We ran PET-OMAD-S (machine-learned potential) on Cs8AgAuBr6 in Immm and found that its E_f is -1.39 eV per atom.
When Sc3In2Al2N7 in R3m is calculated with r²SCAN+D3(BJ)-ATM, the E_f is -1.29 eV per atom.
When BaTiS4 in C2/c (-2% biaxial strain in the (100) plane) is calculated with WC (remark: doubtful), the direction-averaged hole mass mh (harmonic mean) is 1.008 m_e.
When Mn3ZnC2 in P63/mmc (spins ferromagnetic) is calculated with GGA-PBEsol, the net spin moment is 0.88 μB per atom.
When K2BaSnI6 in R3 (at 2 GPa) is calculated with PET-OMat-S+D3(BJ) (machine-learned potential) (remark: doubtful: it relaxed to a cell whose proportions differ from the given one's by over 8%), the V/N is 41.3 Å³ per atom.
When TeSO4 in C2/c is calculated with rev-vdW-DF2, the direction-averaged hole mass mh (harmonic mean) is 2.683 m_e.
When MgPb2Zn3Te6 in P3m1 is calculated with r²SCAN, the V/N is 34.7 Å³ per atom.
When Fe4PtPdNi2 in Cmmm (at 2.5 GPa) is calculated with MACE-MPA-0 (machine-learned potential), the V/N is 12.7 Å³ per atom.